First-principles data

Formula & Symmetry & Case & Theory & Remark & Energy of formation [eV] \\
\hline
SnSi5C4Ge2 & Pmm2 & neutral Si vacancy (site 5 of 5), 48-atom cell, from the pure elements & SevenNet-0 (machine-learned potential) & doubtful: it relaxed to a cell whose proportions differ from the given one's by over 8% & -0.11 \\